Relaxed structures from a DFT study of these cases:
- a 2-atom Mg cluster on Ti(0001)
- a single Mg adatom on Ti(0001)
- a 3-atom Mg cluster on Ti(0001)
- a 4-atom Mg cluster on Ti(0001)
- a 5-atom Mg cluster on Ti(0001)
- a 6-atom Mg cluster on Ti(0001)

They can include metastable forms and reference structures, such as a clean host or a free molecule. Learned potentials proposed many of the starting structures, and made any amorphous part.

A slab (Mg3Ti64, net moment 12.6 μB), relaxed in PBEsol with the first 32 atoms held:
67
Lattice="11.6044 0 0 5.8022 10.0497 0 0 0 25.1666" pbc="T T F"
Ti 0 0 1.982
Ti 2.901 0 1.982
Ti 5.802 0 1.982
Ti 8.703 0 1.982
Ti 1.45 2.512 1.982
Ti 4.352 2.512 1.982
Ti 7.253 2.512 1.982
Ti 10.154 2.512 1.982
Ti 2.901 5.025 1.982
Ti 5.802 5.025 1.982
Ti 8.703 5.025 1.982
Ti 11.604 5.025 1.982
Ti 4.352 7.537 1.982
Ti 7.253 7.537 1.982
Ti 10.154 7.537 1.982
Ti 13.055 7.537 1.982
Ti 2.901 1.675 4.273
Ti 5.802 1.675 4.273
Ti 8.703 1.675 4.273
Ti 11.604 1.675 4.273
Ti 4.352 4.187 4.273
Ti 7.253 4.187 4.273
Ti 10.154 4.187 4.273
Ti 13.055 4.187 4.273
Ti 5.802 6.7 4.273
Ti 8.703 6.7 4.273
Ti 11.604 6.7 4.273
Ti 14.506 6.7 4.273
Ti 7.253 9.212 4.273
Ti 10.154 9.212 4.273
Ti 13.055 9.212 4.273
Ti 15.956 9.212 4.273
Ti 5.761 0.002 6.619
Ti 4.326 2.466 6.616
Ti 10.177 2.483 6.617
Ti 11.621 5.035 6.576
Ti 14.479 5.038 6.572
Ti 5.824 5.077 6.616
Ti 8.687 5.061 6.619
Ti 13.052 7.514 6.573
Ti 14.55 10.04 6.618
Ti 2.895 0.004 6.698
Ti 11.594 0.003 6.705
Ti 1.453 2.494 6.694
Ti 4.372 7.549 6.689
Ti 7.251 7.536 6.702
Ti 10.136 7.549 6.694
Ti 7.24 2.516 6.765
Ti 4.379 4.169 8.654
Ti 10.132 4.176 8.677
Ti 13.053 9.239 8.671
Ti 8.757 1.643 8.845
Ti 13.053 4.211 8.808
Ti 11.622 6.691 8.802
Ti 14.494 6.688 8.797
Ti 7.25 9.213 8.837
Ti 5.744 1.645 8.866
Ti 2.919 1.707 8.897
Ti 11.583 1.709 8.892
Ti 7.249 4.254 8.857
Ti 5.782 6.671 8.9
Ti 8.717 6.666 8.893
Ti 10.184 9.218 8.888
Ti 15.914 9.209 8.901
Mg 3.234 4.837 11.081
Mg 11.318 4.875 11.094
Mg 13.072 7.87 11.087

A slab (Mg3Ti64, net moment 9.7 μB), relaxed in r2SCAN+rVV10 with the first 32 atoms held:
67
Lattice="11.712 0 0 5.856 10.1429 0 0 0 25.4" pbc="T T F"
Ti 0 0 2
Ti 2.928 0 2
Ti 5.856 0 2
Ti 8.784 0 2
Ti 1.464 2.535 2
Ti 4.392 2.535 2
Ti 7.32 2.535 2
Ti 10.248 2.535 2
Ti 2.928 5.072 2
Ti 5.856 5.072 2
Ti 8.784 5.072 2
Ti 11.712 5.072 2
Ti 4.392 7.607 2
Ti 7.32 7.607 2
Ti 10.248 7.607 2
Ti 13.176 7.607 2
Ti 2.928 1.691 4.313
Ti 5.856 1.691 4.313
Ti 8.784 1.691 4.313
Ti 11.712 1.691 4.313
Ti 4.392 4.226 4.313
Ti 7.32 4.226 4.313
Ti 10.248 4.226 4.313
Ti 13.176 4.226 4.313
Ti 5.856 6.762 4.313
Ti 8.784 6.762 4.313
Ti 11.712 6.762 4.313
Ti 14.64 6.762 4.313
Ti 7.32 9.297 4.313
Ti 10.248 9.297 4.313
Ti 13.176 9.297 4.313
Ti 16.104 9.297 4.313
Ti 2.828 0.057 6.69
Ti 5.994 0.088 6.68
Ti 7.214 2.598 6.682
Ti 10.346 2.597 6.69
Ti 2.931 4.957 6.691
Ti 10.248 7.486 6.681
Ti 4.499 7.668 6.682
Ti 13.033 7.684 6.68
Ti 14.648 9.981 6.68
Ti 11.634 0.036 6.823
Ti 1.464 2.537 6.838
Ti 4.401 2.451 6.823
Ti 8.768 5.031 6.813
Ti 5.827 5.105 6.812
Ti 11.782 5.123 6.822
Ti 7.366 7.617 6.812
Ti 8.782 1.681 8.6
Ti 14.633 6.77 8.6
Ti 10.259 9.302 8.599
Ti 4.389 4.208 9.011
Ti 7.325 4.181 9.026
Ti 10.266 4.231 9.01
Ti 5.817 6.78 9.025
Ti 8.821 6.789 9.027
Ti 7.308 9.312 9.009
Ti 5.908 1.63 9.097
Ti 2.961 1.653 9.058
Ti 11.662 1.682 9.058
Ti 13.193 4.275 9.058
Ti 11.739 6.838 9.096
Ti 13.176 9.297 9.116
Ti 16.026 9.283 9.097
Mg 8.472 1.028 11.146
Mg 14.22 7.362 11.148
Mg 10.977 9.357 11.148

A slab (Mg3Ti64, net moment 8.3 μB), relaxed in RPBE with the first 32 atoms held:
67
Lattice="11.8676 0 0 5.9338 10.2777 0 0 0 25.7376" pbc="T T F"
Ti 0 0 2.027
Ti 2.967 0 2.027
Ti 5.934 0 2.027
Ti 8.9 0 2.027
Ti 1.483 2.569 2.027
Ti 4.451 2.569 2.027
Ti 7.418 2.569 2.027
Ti 10.384 2.569 2.027
Ti 2.967 5.139 2.027
Ti 5.934 5.139 2.027
Ti 8.9 5.139 2.027
Ti 11.867 5.139 2.027
Ti 4.451 7.708 2.027
Ti 7.418 7.708 2.027
Ti 10.384 7.708 2.027
Ti 13.351 7.708 2.027
Ti 2.967 1.713 4.37
Ti 5.934 1.713 4.37
Ti 8.9 1.713 4.37
Ti 11.867 1.713 4.37
Ti 4.451 4.282 4.37
Ti 7.418 4.282 4.37
Ti 10.384 4.282 4.37
Ti 13.351 4.282 4.37
Ti 5.934 6.852 4.37
Ti 8.9 6.852 4.37
Ti 11.867 6.852 4.37
Ti 14.835 6.852 4.37
Ti 7.418 9.421 4.37
Ti 10.384 9.421 4.37
Ti 13.351 9.421 4.37
Ti 16.318 9.421 4.37
Ti 6.045 0.064 6.746
Ti 13.237 7.768 6.745
Ti 14.835 10.144 6.749
Ti 2.872 0.047 6.769
Ti 7.316 2.618 6.766
Ti 10.473 2.625 6.77
Ti 2.971 5.031 6.769
Ti 10.39 7.594 6.765
Ti 4.544 7.769 6.766
Ti 11.784 0.039 6.869
Ti 4.455 2.475 6.87
Ti 1.483 2.568 6.877
Ti 8.88 5.11 6.853
Ti 5.92 5.167 6.854
Ti 11.944 5.187 6.869
Ti 7.45 7.702 6.853
Ti 8.906 1.705 8.767
Ti 14.825 6.849 8.765
Ti 10.386 9.427 8.766
Ti 4.458 4.252 9.049
Ti 10.405 4.302 9.049
Ti 7.386 9.427 9.049
Ti 6.002 1.641 9.134
Ti 2.979 1.667 9.1
Ti 11.822 1.722 9.097
Ti 7.421 4.249 9.072
Ti 13.382 4.314 9.099
Ti 5.902 6.862 9.073
Ti 8.925 6.869 9.072
Ti 11.892 6.944 9.133
Ti 16.222 9.394 9.135
Ti 13.35 9.418 9.2
Mg 8.501 0.825 11.351
Mg 14.275 7.634 11.355
Mg 11.343 9.509 11.352

A slab (Mg4Ti64, net moment 11.6 μB), relaxed in PBEsol with the first 32 atoms held:
68
Lattice="11.6044 0 0 5.8022 10.0497 0 0 0 25.1666" pbc="T T F"
Ti 0 0 1.982
Ti 2.901 0 1.982
Ti 5.802 0 1.982
Ti 8.703 0 1.982
Ti 1.45 2.512 1.982
Ti 4.352 2.512 1.982
Ti 7.253 2.512 1.982
Ti 10.154 2.512 1.982
Ti 2.901 5.025 1.982
Ti 5.802 5.025 1.982
Ti 8.703 5.025 1.982
Ti 11.604 5.025 1.982
Ti 4.352 7.537 1.982
Ti 7.253 7.537 1.982
Ti 10.154 7.537 1.982
Ti 13.055 7.537 1.982
Ti 2.901 1.675 4.273
Ti 5.802 1.675 4.273
Ti 8.703 1.675 4.273
Ti 11.604 1.675 4.273
Ti 4.352 4.187 4.273
Ti 7.253 4.187 4.273
Ti 10.154 4.187 4.273
Ti 13.055 4.187 4.273
Ti 5.802 6.7 4.273
Ti 8.703 6.7 4.273
Ti 11.604 6.7 4.273
Ti 14.506 6.7 4.273
Ti 7.253 9.212 4.273
Ti 10.154 9.212 4.273
Ti 13.055 9.212 4.273
Ti 15.956 9.212 4.273
Ti 8.645 9.995 6.539
Ti 5.833 0.051 6.642
Ti 10.103 2.34 6.598
Ti 4.47 2.536 6.598
Ti 12.853 2.573 6.602
Ti 2.904 4.832 6.623
Ti 8.603 5.098 6.592
Ti 11.73 5.097 6.569
Ti 4.467 7.58 6.598
Ti 12.951 7.605 6.582
Ti 0.055 0.015 6.699
Ti 7.297 2.535 6.725
Ti 5.743 5.059 6.718
Ti 10.17 7.432 6.666
Ti 7.311 7.569 6.719
Ti 14.458 9.959 6.729
Ti 2.872 1.757 8.52
Ti 10.16 4.136 8.505
Ti 14.524 6.679 8.524
Ti 10.104 9.293 8.709
Ti 5.744 1.648 8.897
Ti 8.707 1.638 8.892
Ti 11.572 1.713 8.924
Ti 4.325 4.137 8.921
Ti 7.289 4.217 8.871
Ti 8.775 6.646 8.928
Ti 5.803 6.723 8.885
Ti 12.941 9.096 8.924
Ti 15.958 9.18 8.853
Ti 7.319 9.274 8.91
Ti 13.048 4.207 8.961
Ti 11.683 6.565 8.991
Mg 3.392 0.899 10.997
Mg 10.639 4.761 11.057
Mg 13.692 6.656 11.075
Mg 10.653 8.067 11.187

A slab (Mg4Ti64, net moment 12.6 μB), relaxed in PBEsol with the first 32 atoms held:
68
Lattice="11.6044 0 0 5.8022 10.0497 0 0 0 25.1666" pbc="T T F"
Ti 0 0 1.982
Ti 2.901 0 1.982
Ti 5.802 0 1.982
Ti 8.703 0 1.982
Ti 1.45 2.512 1.982
Ti 4.352 2.512 1.982
Ti 7.253 2.512 1.982
Ti 10.154 2.512 1.982
Ti 2.901 5.025 1.982
Ti 5.802 5.025 1.982
Ti 8.703 5.025 1.982
Ti 11.604 5.025 1.982
Ti 4.352 7.537 1.982
Ti 7.253 7.537 1.982
Ti 10.154 7.537 1.982
Ti 13.055 7.537 1.982
Ti 2.901 1.675 4.273
Ti 5.802 1.675 4.273
Ti 8.703 1.675 4.273
Ti 11.604 1.675 4.273
Ti 4.352 4.187 4.273
Ti 7.253 4.187 4.273
Ti 10.154 4.187 4.273
Ti 13.055 4.187 4.273
Ti 5.802 6.7 4.273
Ti 8.703 6.7 4.273
Ti 11.604 6.7 4.273
Ti 14.506 6.7 4.273
Ti 7.253 9.212 4.273
Ti 10.154 9.212 4.273
Ti 13.055 9.212 4.273
Ti 15.956 9.212 4.273
Ti 0.025 0.04 6.622
Ti 2.877 0.041 6.62
Ti 5.82 0.011 6.57
Ti 8.689 0.008 6.571
Ti 7.254 2.497 6.571
Ti 5.758 5.029 6.622
Ti 8.749 5.027 6.622
Ti 4.334 7.499 6.622
Ti 10.177 7.495 6.62
Ti 1.452 2.517 6.698
Ti 4.337 2.525 6.686
Ti 10.176 2.523 6.684
Ti 2.9 5.024 6.698
Ti 11.61 5.026 6.698
Ti 7.256 7.539 6.739
Ti 13.054 7.519 6.687
Ti 7.252 4.204 8.674
Ti 10.139 9.203 8.668
Ti 15.97 9.205 8.674
Ti 5.821 1.664 8.799
Ti 8.689 1.665 8.795
Ti 13.056 4.188 8.84
Ti 13.053 9.234 8.799
Ti 7.255 9.257 8.85
Ti 2.92 1.648 8.889
Ti 11.588 1.649 8.891
Ti 4.384 4.187 8.891
Ti 10.123 4.185 8.888
Ti 5.766 6.68 8.851
Ti 8.741 6.678 8.85
Ti 11.589 6.728 8.891
Ti 14.52 6.729 8.888
Mg 7.272 2.857 11.134
Mg 11.282 9.87 11.133
Mg 14.811 9.887 11.134
Mg 7.234 0.826 13.46

A slab (Mg4Ti64, net moment 11.2 μB), relaxed in r2SCAN+rVV10 with the first 32 atoms held:
68
Lattice="11.712 0 0 5.856 10.1429 0 0 0 25.4" pbc="T T F"
Ti 0 0 2
Ti 2.928 0 2
Ti 5.856 0 2
Ti 8.784 0 2
Ti 1.464 2.535 2
Ti 4.392 2.535 2
Ti 7.32 2.535 2
Ti 10.248 2.535 2
Ti 2.928 5.072 2
Ti 5.856 5.072 2
Ti 8.784 5.072 2
Ti 11.712 5.072 2
Ti 4.392 7.607 2
Ti 7.32 7.607 2
Ti 10.248 7.607 2
Ti 13.176 7.607 2
Ti 2.928 1.691 4.313
Ti 5.856 1.691 4.313
Ti 8.784 1.691 4.313
Ti 11.712 1.691 4.313
Ti 4.392 4.226 4.313
Ti 7.32 4.226 4.313
Ti 10.248 4.226 4.313
Ti 13.176 4.226 4.313
Ti 5.856 6.762 4.313
Ti 8.784 6.762 4.313
Ti 11.712 6.762 4.313
Ti 14.64 6.762 4.313
Ti 7.32 9.297 4.313
Ti 10.248 9.297 4.313
Ti 13.176 9.297 4.313
Ti 16.104 9.297 4.313
Ti 8.753 10.076 6.642
Ti 10.231 2.397 6.698
Ti 4.489 2.572 6.694
Ti 13.013 2.61 6.708
Ti 2.933 4.904 6.691
Ti 8.688 5.134 6.686
Ti 11.854 5.159 6.668
Ti 4.511 7.663 6.689
Ti 13.062 7.676 6.672
Ti 0.038 0.037 6.83
Ti 5.871 0.04 6.768
Ti 7.366 2.548 6.816
Ti 5.796 5.098 6.829
Ti 10.262 7.494 6.768
Ti 7.369 7.609 6.846
Ti 14.61 10.063 6.828
Ti 2.906 1.706 8.618
Ti 10.268 4.219 8.597
Ti 14.65 6.753 8.586
Ti 10.212 9.324 8.872
Ti 5.808 1.686 9.049
Ti 8.793 1.673 9.03
Ti 7.352 4.24 9.014
Ti 16.093 9.274 9.029
Ti 11.729 1.742 9.112
Ti 4.34 4.22 9.087
Ti 13.177 4.238 9.092
Ti 8.873 6.719 9.117
Ti 11.771 6.685 9.128
Ti 5.848 6.761 9.05
Ti 13.107 9.2 9.084
Ti 7.356 9.334 9.053
Mg 3.248 0.888 11.114
Mg 13.947 6.691 11.144
Mg 10.773 4.734 11.157
Mg 10.83 8.12 11.375

A slab (Mg4Ti64, net moment 10.9 μB), relaxed in RPBE with the first 32 atoms held:
68
Lattice="11.8676 0 0 5.9338 10.2777 0 0 0 25.7376" pbc="T T F"
Ti 0 0 2.027
Ti 2.967 0 2.027
Ti 5.934 0 2.027
Ti 8.9 0 2.027
Ti 1.483 2.569 2.027
Ti 4.451 2.569 2.027
Ti 7.418 2.569 2.027
Ti 10.384 2.569 2.027
Ti 2.967 5.139 2.027
Ti 5.934 5.139 2.027
Ti 8.9 5.139 2.027
Ti 11.867 5.139 2.027
Ti 4.451 7.708 2.027
Ti 7.418 7.708 2.027
Ti 10.384 7.708 2.027
Ti 13.351 7.708 2.027
Ti 2.967 1.713 4.37
Ti 5.934 1.713 4.37
Ti 8.9 1.713 4.37
Ti 11.867 1.713 4.37
Ti 4.451 4.282 4.37
Ti 7.418 4.282 4.37
Ti 10.384 4.282 4.37
Ti 13.351 4.282 4.37
Ti 5.934 6.852 4.37
Ti 8.9 6.852 4.37
Ti 11.867 6.852 4.37
Ti 14.835 6.852 4.37
Ti 7.418 9.421 4.37
Ti 10.384 9.421 4.37
Ti 13.351 9.421 4.37
Ti 16.318 9.421 4.37
Ti 11.99 5.212 6.735
Ti 13.259 7.77 6.749
Ti 8.847 10.229 6.719
Ti 5.966 0.037 6.816
Ti 10.352 2.424 6.772
Ti 4.548 2.588 6.774
Ti 13.182 2.632 6.782
Ti 2.97 4.976 6.783
Ti 8.813 5.204 6.768
Ti 10.401 7.607 6.83
Ti 4.556 7.746 6.77
Ti 0.051 0.019 6.876
Ti 7.444 2.58 6.873
Ti 5.886 5.16 6.871
Ti 7.471 7.736 6.895
Ti 14.797 10.203 6.883
Ti 10.405 4.259 8.739
Ti 2.938 1.761 8.767
Ti 14.842 6.833 8.758
Ti 10.34 9.483 8.934
Ti 5.88 1.687 9.111
Ti 8.894 1.681 9.077
Ti 11.847 1.755 9.132
Ti 4.427 4.248 9.107
Ti 7.45 4.297 9.071
Ti 5.943 6.857 9.08
Ti 13.267 9.318 9.134
Ti 16.316 9.394 9.067
Ti 7.477 9.475 9.116
Ti 13.34 4.313 9.155
Ti 11.935 6.745 9.204
Ti 8.977 6.801 9.154
Mg 3.432 0.786 11.275
Mg 10.947 4.916 11.332
Mg 13.945 6.797 11.351
Mg 10.918 8.237 11.462

A slab (Mg4Ti64, net moment 5.7 μB), relaxed in r2SCAN+rVV10 with the first 32 atoms held:
68
Lattice="11.712 0 0 5.856 10.1429 0 0 0 25.4" pbc="T T F"
Ti 0 0 2
Ti 2.928 0 2
Ti 5.856 0 2
Ti 8.784 0 2
Ti 1.464 2.535 2
Ti 4.392 2.535 2
Ti 7.32 2.535 2
Ti 10.248 2.535 2
Ti 2.928 5.072 2
Ti 5.856 5.072 2
Ti 8.784 5.072 2
Ti 11.712 5.072 2
Ti 4.392 7.607 2
Ti 7.32 7.607 2
Ti 10.248 7.607 2
Ti 13.176 7.607 2
Ti 2.928 1.691 4.313
Ti 5.856 1.691 4.313
Ti 8.784 1.691 4.313
Ti 11.712 1.691 4.313
Ti 4.392 4.226 4.313
Ti 7.32 4.226 4.313
Ti 10.248 4.226 4.313
Ti 13.176 4.226 4.313
Ti 5.856 6.762 4.313
Ti 8.784 6.762 4.313
Ti 11.712 6.762 4.313
Ti 14.64 6.762 4.313
Ti 7.32 9.297 4.313
Ti 10.248 9.297 4.313
Ti 13.176 9.297 4.313
Ti 16.104 9.297 4.313
Ti 2.921 0.023 6.748
Ti 5.87 0.006 6.698
Ti 8.774 0.003 6.699
Ti 7.319 2.523 6.696
Ti 5.83 5.065 6.75
Ti 10.265 7.587 6.748
Ti 11.717 0.022 6.751
Ti 1.465 2.519 6.826
Ti 4.383 2.54 6.785
Ti 10.26 2.541 6.782
Ti 2.938 5.076 6.825
Ti 8.811 5.062 6.751
Ti 11.702 5.076 6.826
Ti 7.322 7.6 6.802
Ti 13.176 7.597 6.786
Ti 16.089 7.588 6.75
Ti 5.876 1.68 8.936
Ti 8.767 1.681 8.926
Ti 7.318 4.217 8.864
Ti 10.257 9.301 8.861
Ti 13.176 9.32 8.94
Ti 16.094 9.3 8.868
Ti 2.975 1.662 9.037
Ti 11.665 1.663 9.036
Ti 4.436 4.197 9.037
Ti 10.204 4.195 9.038
Ti 13.176 4.224 9.008
Ti 5.834 6.747 8.976
Ti 8.809 6.747 8.976
Ti 11.713 6.812 9.035
Ti 14.638 6.811 9.035
Ti 7.321 9.321 8.972
Mg 7.35 2.773 11.362
Mg 11.483 10.02 11.367
Mg 14.865 10.059 11.364
Mg 7.294 0.831 13.667

A slab (Mg4Ti64, net moment 8.8 μB), relaxed in RPBE with the first 32 atoms held:
68
Lattice="11.8676 0 0 5.9338 10.2777 0 0 0 25.7376" pbc="T T F"
Ti 0 0 2.027
Ti 2.967 0 2.027
Ti 5.934 0 2.027
Ti 8.9 0 2.027
Ti 1.483 2.569 2.027
Ti 4.451 2.569 2.027
Ti 7.418 2.569 2.027
Ti 10.384 2.569 2.027
Ti 2.967 5.139 2.027
Ti 5.934 5.139 2.027
Ti 8.9 5.139 2.027
Ti 11.867 5.139 2.027
Ti 4.451 7.708 2.027
Ti 7.418 7.708 2.027
Ti 10.384 7.708 2.027
Ti 13.351 7.708 2.027
Ti 2.967 1.713 4.37
Ti 5.934 1.713 4.37
Ti 8.9 1.713 4.37
Ti 11.867 1.713 4.37
Ti 4.451 4.282 4.37
Ti 7.418 4.282 4.37
Ti 10.384 4.282 4.37
Ti 13.351 4.282 4.37
Ti 5.934 6.852 4.37
Ti 8.9 6.852 4.37
Ti 11.867 6.852 4.37
Ti 14.835 6.852 4.37
Ti 7.418 9.421 4.37
Ti 10.384 9.421 4.37
Ti 13.351 9.421 4.37
Ti 16.318 9.421 4.37
Ti 5.95 0.009 6.743
Ti 8.886 0.008 6.746
Ti 7.417 2.552 6.745
Ti 2.952 0.035 6.795
Ti 11.881 0.033 6.797
Ti 4.43 2.581 6.842
Ti 10.404 2.581 6.841
Ti 5.897 5.134 6.797
Ti 8.937 5.134 6.797
Ti 7.419 7.709 6.848
Ti 10.406 7.677 6.795
Ti 13.35 7.685 6.842
Ti 16.296 7.68 6.797
Ti 1.484 2.552 6.871
Ti 2.982 5.148 6.87
Ti 11.853 5.147 6.871
Ti 7.417 4.285 8.913
Ti 10.381 9.419 8.908
Ti 16.32 9.42 8.915
Ti 5.945 1.705 9.007
Ti 8.889 1.706 9.006
Ti 13.352 4.283 9.046
Ti 5.925 6.847 9.037
Ti 8.911 6.846 9.039
Ti 7.418 9.433 9.038
Ti 13.35 9.436 9.008
Ti 3.003 1.687 9.105
Ti 11.832 1.687 9.104
Ti 4.49 4.264 9.104
Ti 10.344 4.264 9.104
Ti 11.863 6.896 9.105
Ti 14.838 6.894 9.103
Mg 7.421 2.857 11.409
Mg 11.601 10.126 11.408
Mg 15.086 10.141 11.41
Mg 7.399 0.848 13.82

A slab (Mg5Ti64, net moment 11.2 μB), relaxed in PBEsol with the first 32 atoms held:
69
Lattice="11.6044 0 0 5.8022 10.0497 0 0 0 25.1666" pbc="T T F"
Ti 0 0 1.982
Ti 2.901 0 1.982
Ti 5.802 0 1.982
Ti 8.703 0 1.982
Ti 1.45 2.512 1.982
Ti 4.352 2.512 1.982
Ti 7.253 2.512 1.982
Ti 10.154 2.512 1.982
Ti 2.901 5.025 1.982
Ti 5.802 5.025 1.982
Ti 8.703 5.025 1.982
Ti 11.604 5.025 1.982
Ti 4.352 7.537 1.982
Ti 7.253 7.537 1.982
Ti 10.154 7.537 1.982
Ti 13.055 7.537 1.982
Ti 2.901 1.675 4.273
Ti 5.802 1.675 4.273
Ti 8.703 1.675 4.273
Ti 11.604 1.675 4.273
Ti 4.352 4.187 4.273
Ti 7.253 4.187 4.273
Ti 10.154 4.187 4.273
Ti 13.055 4.187 4.273
Ti 5.802 6.7 4.273
Ti 8.703 6.7 4.273
Ti 11.604 6.7 4.273
Ti 14.506 6.7 4.273
Ti 7.253 9.212 4.273
Ti 10.154 9.212 4.273
Ti 13.055 9.212 4.273
Ti 15.956 9.212 4.273
Ti 13 2.475 6.534
Ti 5.649 0.111 6.624
Ti 8.816 0.08 6.597
Ti 4.414 2.604 6.617
Ti 10.198 2.551 6.626
Ti 8.683 4.92 6.58
Ti 11.534 5.098 6.636
Ti 13.065 7.407 6.576
Ti 7.089 7.566 6.603
Ti 10.283 7.605 6.581
Ti 8.647 9.853 6.628
Ti 7.263 2.478 6.73
Ti 2.988 5.028 6.663
Ti 15.844 7.57 6.729
Ti 5.819 10.032 6.691
Ti 5.836 5.019 6.753
Ti 8.675 6.749 8.512
Ti 13.054 9.236 8.515
Ti 2.971 1.596 8.567
Ti 13.071 4.096 8.689
Ti 11.65 1.674 8.817
Ti 5.768 1.661 8.923
Ti 8.765 1.69 8.873
Ti 4.292 4.128 8.942
Ti 7.334 4.218 8.943
Ti 10.155 4.268 8.853
Ti 5.756 6.717 8.879
Ti 14.355 6.661 8.927
Ti 7.261 9.177 8.931
Ti 15.903 9.232 8.929
Ti 11.562 6.827 8.986
Ti 10.197 9.183 8.966
Mg 2.06 2.3 11.035
Mg 9.417 6.235 11.054
Mg 12.701 8.552 11.068
Mg 10.339 2.706 11.23
Mg 12.465 5.248 11.237

A slab (Mg5Ti64, net moment 11.2 μB), relaxed in PBEsol with the first 32 atoms held:
69
Lattice="11.6044 0 0 5.8022 10.0497 0 0 0 25.1666" pbc="T T F"
Ti 0 0 1.982
Ti 2.901 0 1.982
Ti 5.802 0 1.982
Ti 8.703 0 1.982
Ti 1.45 2.512 1.982
Ti 4.352 2.512 1.982
Ti 7.253 2.512 1.982
Ti 10.154 2.512 1.982
Ti 2.901 5.025 1.982
Ti 5.802 5.025 1.982
Ti 8.703 5.025 1.982
Ti 11.604 5.025 1.982
Ti 4.352 7.537 1.982
Ti 7.253 7.537 1.982
Ti 10.154 7.537 1.982
Ti 13.055 7.537 1.982
Ti 2.901 1.675 4.273
Ti 5.802 1.675 4.273
Ti 8.703 1.675 4.273
Ti 11.604 1.675 4.273
Ti 4.352 4.187 4.273
Ti 7.253 4.187 4.273
Ti 10.154 4.187 4.273
Ti 13.055 4.187 4.273
Ti 5.802 6.7 4.273
Ti 8.703 6.7 4.273
Ti 11.604 6.7 4.273
Ti 14.506 6.7 4.273
Ti 7.253 9.212 4.273
Ti 10.154 9.212 4.273
Ti 13.055 9.212 4.273
Ti 15.956 9.212 4.273
Ti 13.113 7.524 6.535
Ti 5.696 0.019 6.618
Ti 8.896 0.05 6.625
Ti 7.238 2.329 6.628
Ti 1.56 2.563 6.579
Ti 10.028 2.594 6.576
Ti 11.582 4.923 6.634
Ti 5.677 5.095 6.597
Ti 8.816 5.107 6.577
Ti 14.437 5.055 6.637
Ti 5.853 9.898 6.598
Ti 2.882 0.043 6.749
Ti 4.384 2.536 6.718
Ti 7.275 7.426 6.735
Ti 10.104 7.623 6.666
Ti 15.962 7.562 6.693
Ti 11.582 1.637 8.501
Ti 7.238 4.184 8.518
Ti 13.086 9.315 8.575
Ti 11.67 6.749 8.683
Ti 14.48 6.745 8.817
Ti 2.842 1.74 8.94
Ti 5.828 1.664 8.926
Ti 12.969 4.145 8.881
Ti 4.317 4.225 8.855
Ti 5.801 6.648 8.94
Ti 8.814 6.597 8.927
Ti 7.258 9.173 8.874
Ti 10.232 9.201 8.936
Ti 15.985 9.242 8.934
Ti 8.718 1.721 8.963
Ti 10.063 4.084 8.995
Mg 12.957 8.148 11.034
Mg 11.539 2.46 11.053
Mg 8.01 4.196 11.072
Mg 14.356 5.086 11.214
Mg 11.032 5.618 11.228

A slab (Mg5Ti64, net moment 11.2 μB), relaxed in r2SCAN+rVV10 with the first 32 atoms held:
69
Lattice="11.712 0 0 5.856 10.1429 0 0 0 25.4" pbc="T T F"
Ti 0 0 2
Ti 2.928 0 2
Ti 5.856 0 2
Ti 8.784 0 2
Ti 1.464 2.535 2
Ti 4.392 2.535 2
Ti 7.32 2.535 2
Ti 10.248 2.535 2
Ti 2.928 5.072 2
Ti 5.856 5.072 2
Ti 8.784 5.072 2
Ti 11.712 5.072 2
Ti 4.392 7.607 2
Ti 7.32 7.607 2
Ti 10.248 7.607 2
Ti 13.176 7.607 2
Ti 2.928 1.691 4.313
Ti 5.856 1.691 4.313
Ti 8.784 1.691 4.313
Ti 11.712 1.691 4.313
Ti 4.392 4.226 4.313
Ti 7.32 4.226 4.313
Ti 10.248 4.226 4.313
Ti 13.176 4.226 4.313
Ti 5.856 6.762 4.313
Ti 8.784 6.762 4.313
Ti 11.712 6.762 4.313
Ti 14.64 6.762 4.313
Ti 7.32 9.297 4.313
Ti 10.248 9.297 4.313
Ti 13.176 9.297 4.313
Ti 16.104 9.297 4.313
Ti 7.32 2.37 6.694
Ti 1.574 2.595 6.658
Ti 10.101 2.629 6.671
Ti 11.698 4.964 6.712
Ti 5.733 5.138 6.684
Ti 8.896 5.169 6.668
Ti 13.209 7.599 6.651
Ti 5.872 10.001 6.685
Ti 8.939 0.041 6.766
Ti 2.896 0.052 6.839
Ti 4.433 2.549 6.819
Ti 14.574 5.079 6.757
Ti 7.339 7.521 6.846
Ti 16.101 7.633 6.823
Ti 10.189 7.656 6.786
Ti 11.652 10.14 6.752
Ti 11.72 1.676 8.552
Ti 7.306 4.218 8.56
Ti 11.753 6.774 8.818
Ti 13.226 9.347 8.792
Ti 14.61 6.768 8.945
Ti 13.062 4.202 9.021
Ti 4.359 4.25 9.011
Ti 7.333 9.292 9.024
Ti 5.887 1.718 9.064
Ti 8.818 1.71 9.109
Ti 2.868 1.768 9.089
Ti 10.185 4.195 9.075
Ti 5.863 6.705 9.087
Ti 8.844 6.691 9.124
Ti 10.285 9.297 9.06
Ti 16.124 9.32 9.113
Mg 11.772 2.357 11.115
Mg 7.873 4.261 11.114
Mg 13.147 7.983 11.249
Mg 14.375 5.048 11.406
Mg 11.187 5.567 11.394
